First-principles data

[r2SCAN meta-GGA] (10-10) CrNi3Sb4 surface in P-3m1, no. 164 (remark: on (10−10), next to Cr and Ni): r2SCAN final-state (FS) energy of H2 split into neighbouring adsorbates = 0.13 eV
[r2SCAN meta-GGA] (30-1) ordered MgGeAs1.5P0.5 surface in C2, no. 5 (remark: on (30−1), next to As and Ge): r2SCAN final-state (FS) energy of H2 split into neighbouring adsorbates = -0.86 eV
[r2SCAN meta-GGA] TaNb2W2 in I4/mmm, (001) surface (remark: on (001), next to Nb): r2SCAN final-state (FS) energy of H2 split into neighbouring adsorbates = -1.50 eV
[r2SCAN meta-GGA] Tb2Co2In in Cmmm, (010) surface (remark: on the Tb side of (010), next to Co and Tb): r2SCAN final-state (FS) energy of H2 split into neighbouring adsorbates = -1.68 eV
[r2SCAN meta-GGA] (11-20) Ca2IrO4 surface in P-62m, no. 189 (remark: on the CaO side of (11−20), next to Ca and O): r2SCAN final-state (FS) energy of H2 split into neighbouring adsorbates = -1.61 eV
[r2SCAN meta-GGA] (100) Er4Sb3Se surface in I4/mmm, no. 139 (remark: on (100), next to Er): r2SCAN final-state (FS) energy of H2 split into neighbouring adsorbates = 0.86 eV
[r2SCAN meta-GGA] (001) Mg2Zr surface in I4/mmm, no. 139 (remark: on (001), next to Mg and Zr): r2SCAN final-state (FS) energy of H2 split into neighbouring adsorbates = -0.45 eV
[r2SCAN meta-GGA] NbGaGe in Fdd2, (100) surface (remark: on (100), next to Ga and Nb): r2SCAN final-state (FS) energy of H2 split into neighbouring adsorbates = -0.39 eV
[r2SCAN meta-GGA] (001) MnAl2 surface in P4/mmm, no. 123 (remark: on (001), next to Al): r2SCAN final-state (FS) energy of H2 split into neighbouring adsorbates = -0.61 eV
[r2SCAN meta-GGA] (100) Sc2ZrO surface in Cmmm, no. 65 (remark: on (100), next to Sc and Zr): r2SCAN final-state (FS) energy of H2 split into neighbouring adsorbates = -2.33 eV
[r2SCAN meta-GGA] (210) SrGaAs surface in Pnma, no. 62 (remark: on (210), next to As and Ga): r2SCAN final-state (FS) energy of H2 split into neighbouring adsorbates = -0.13 eV
[r2SCAN meta-GGA] (011) NaAuGe surface in Imm2, no. 44 (remark: on the NaAu side of (011), next to Au and Na): r2SCAN final-state (FS) energy of H2 split into neighbouring adsorbates = 0.34 eV
[r2SCAN meta-GGA] (110) LiCuIn4 surface in I4/mcm, no. 140 (remark: on the second side of (110), next to Cu and In): r2SCAN final-state (FS) energy of H2 split into neighbouring adsorbates = 0.04 eV
[r2SCAN meta-GGA] (001) Pu2ZnBi4 surface in P-4m2, no. 115 (remark: on the Pu side of (001), next to Pu): r2SCAN final-state (FS) energy of H2 split into neighbouring adsorbates = 0.10 eV
[r2SCAN meta-GGA] (10-11) Sr3Mg16 surface in P6_3/mmc, no. 194 (remark: on the first side of (10−11), next to Mg and Sr): r2SCAN final-state (FS) energy of H2 split into neighbouring adsorbates = -1.05 eV
[r2SCAN meta-GGA] (0001) Y4SnN3 surface in P6_3/mmc, no. 194 (remark: on the Y side of (0001), next to Y): r2SCAN final-state (FS) energy of H2 split into neighbouring adsorbates = -2.49 eV
[r2SCAN meta-GGA] Zr3V3C in Fd-3m, (111) surface (remark: on the Zr side of (111), next to V and Zr): r2SCAN final-state (FS) energy of H2 split into neighbouring adsorbates = -2.20 eV
[r2SCAN meta-GGA] Zr3GaO in Cmcm, (130) surface (remark: on (130), next to Ga and Zr): r2SCAN final-state (FS) energy of H2 split into neighbouring adsorbates = -1.77 eV
[r2SCAN meta-GGA] (11-21) HfMnGe surface in P-62m, no. 189 (remark: on the HfGe side of (11−21), nearest to Ge and Mn): r2SCAN final-state (FS) energy of H2 split into neighbouring adsorbates = -0.65 eV
[r2SCAN meta-GGA] (10-10) SrMg5 surface in P6/mmm, no. 191 (remark: on the SrMg side of (10−10), next to Mg and Sr): r2SCAN final-state (FS) energy of H2 split into neighbouring adsorbates = -0.80 eV
[r2SCAN meta-GGA] (112) BaPdTl3 surface in I4mm, no. 107 (remark: on the Pd side of (112), next to Ba and Pd): r2SCAN final-state (FS) energy of H2 split into neighbouring adsorbates = -0.17 eV
[r2SCAN meta-GGA] (010) Cu2ZnSiTe3S surface in Cm, no. 8 (remark: on (010), next to Cu, Te and Zn): r2SCAN final-state (FS) energy of H2 split into neighbouring adsorbates = 0.39 eV
[r2SCAN meta-GGA] NdTiGe in P4/nmm, (001) surface (remark: on (001), next to Nd): r2SCAN final-state (FS) energy of H2 split into neighbouring adsorbates = -0.52 eV
[r2SCAN meta-GGA] Ti6N in P-31m, (2-1-11) surface (remark: on (2−1−11), next to Ti): r2SCAN final-state (FS) energy of H2 split into neighbouring adsorbates = -2.68 eV
[r2SCAN meta-GGA] (010) Cu2CdGeTe3Se surface in Cm, no. 8 (remark: on (010), next to Cd, Cu and Te): r2SCAN final-state (FS) energy of H2 split into neighbouring adsorbates = 0.34 eV
[r2SCAN meta-GGA] SrCa2Ti2O7 in Cmc21, (100) surface (remark: on (100), next to Ca and O): r2SCAN final-state (FS) energy of H2 split into neighbouring adsorbates = 0.01 eV
[r2SCAN meta-GGA] Zr2AlGe in P21/m, (012) surface (remark: on (012), next to Al and Zr): r2SCAN final-state (FS) energy of H2 split into neighbouring adsorbates = -1.67 eV
[r2SCAN meta-GGA] (10-10) Zr5Sn3Si surface in P6_3/mcm, no. 193 (remark: on (10−10), next to Zr): r2SCAN final-state (FS) energy of H2 split into neighbouring adsorbates = -1.26 eV
[r2SCAN meta-GGA] Zr2InC MAX phase in P63/mmc, (0001) surface (remark: on the Zr side of (0001), next to Zr): r2SCAN final-state (FS) energy of H2 split into neighbouring adsorbates = -2.58 eV
[r2SCAN meta-GGA] (10-10) Sc2Cu3Si surface in P6_3/mmc, no. 194 (remark: on (10−10), next to Cu and Sc): r2SCAN final-state (FS) energy of H2 split into neighbouring adsorbates = -2.15 eV
[r2SCAN meta-GGA] perovskite CdVO3 in Pnma, (010) surface (remark: on the CdO side of (010), next to Cd and O): r2SCAN final-state (FS) energy of H2 split into neighbouring adsorbates = -0.78 eV
[r2SCAN meta-GGA] (01-12) LuScO2 surface in R-3m, no. 166 (remark: on (01−12), next to Lu and Sc): r2SCAN final-state (FS) energy of H2 split into neighbouring adsorbates = -1.88 eV